monoclinic LiLaC2N4 in #11, substitutional Na impurity at the Li site, 1 in 4 | GGA-PBEsol | substitution energy 0.80 eV
monoclinic Zn8S3Se2Te3 in #6, substitutional P impurity at the Se site (site 2 of 2), 1 in 4 | SevenNet-0 (machine-learned potential) | substitution energy 1.17 eV
ramsdellite-type titania, substitutional P impurity at the O site (site 1 of 2), 1 in 16 | MACE-MPA-0 (machine-learned potential) | substitution energy 6.51 eV
AuSb2S2, substitutional Te impurity at the Sb site (5-fold site) in a sheet, 1 in 8 | HSE (remark: doubtful: it includes the strain energy of another functional's geometry) | substitution energy 0.86 eV
Ge4STe3 in Cm, Sb substituting for Te (site 1 of 4), 1 in 12 | LAK (remark: doubtful: it includes the strain energy of another functional's geometry) | substitution energy 0.58 eV
monoclinic LaVOSe2 in #12, substitutional Mn impurity at the vanadium site (12-fold site), 1 in 6 | r²SCAN | substitution energy 0.78 eV
tetragonal PtAuAl4 in #123, substitutional Pb impurity at the Al site, 1 in 16 | PET-MAD-S 1.6 (machine-learned potential) | substitution energy 1.56 eV
orthorhombic Mg3WN4 in #31, substitutional Ta impurity at the W site, 1 in 4 | LAK (remark: doubtful: it includes the strain energy of another functional's geometry) | substitution energy 0.88 eV
rhombohedral TiNb3C2N2 in #160, substitutional O impurity at the C site (next to 3 Nb and 3 Ti), 1 in 8 | OFR2 (remark: doubtful: it includes the strain energy of another functional's geometry) | substitution energy -2.64 eV
hexagonal niobium diselenide (NbSe2) in #194, substitutional Bi impurity at the Nb site (site 2 of 2), 1 in 12 | SevenNet-l3i5 (machine-learned potential) (remark: doubtful: it includes the strain energy of another functional's geometry) | substitution energy 3.14 eV
trigonal Sc6RuP2 in #157, substitutional Hf impurity at the Sc site (11-fold site), 1 in 18 | r²SCAN | substitution energy 0.28 eV
Ba2HfTe4 in P21/m, Sc substituting for Hf, 1 in 4 | vdW-DF-cx (remark: doubtful) | substitution energy -0.47 eV
TiCoPdGa in I-4m2, Ge substituting for Ga, 1 in 8 | GGA-PBEsol | substitution energy 0.27 eV
monoclinic In5GaAs2Sb4 in #6, substitutional P impurity at the Sb site (site 4 of 4), 1 in 8 | PET-OMAD-S (machine-learned potential) | substitution energy -0.04 eV
cubic Mg2Sc6C in #225, substitutional N impurity at the C site, 1 in 4 | r²SCAN | substitution energy -2.14 eV
orthorhombic Y4S3O4 in #38, substitutional F impurity at the O site (site 2 of 3), 1 in 12 | SevenNet-0 (machine-learned potential) | substitution energy -0.69 eV
BaAgSb in P-6m2, Sn substituting for Sb (site 2 of 2), 1 in 12 | MACE-MPA-0 (machine-learned potential) | substitution energy 0.88 eV
rhombohedral Sc2SbTe in #166, substitutional Mo impurity at the Sc site, 1 in 14 | HSE | substitution energy 3.88 eV
trigonal Sc6PdSi2 in #157, substitutional As impurity at the Si site, 1 in 6 | r²SCAN+SOC (remark: doubtful: it includes the strain energy of another functional's geometry) | substitution energy -1.43 eV
triclinic Ta2Pt3S2Se8 in #2, substitutional Bi impurity at the Ta site, 1 in 4 | SevenNet-0 (machine-learned potential) (remark: doubtful: it includes the strain energy of another functional's geometry) | substitution energy 1.47 eV
orthorhombic Ga2Al3N5 in #44, substitutional Sn impurity at the Al site (site 2 of 2), 1 in 15 | GGA-PBEsol | substitution energy 4.93 eV
tetragonal YHfGe in #129, substitutional Zr impurity at the Hf site, 1 in 8 | r²SCAN | substitution energy -0.19 eV
purple gold (AuAl2), substitutional Cd impurity at the Au site, 1 in 8 | vdW-DF-C09 (remark: doubtful: it includes the strain energy of another functional's geometry) | substitution energy 1.91 eV
tetragonal AuAg2Sn in #119, substitutional Pt impurity at the Ag site (site 1 of 2), 1 in 16 | r²SCAN+SOC | substitution energy -0.46 eV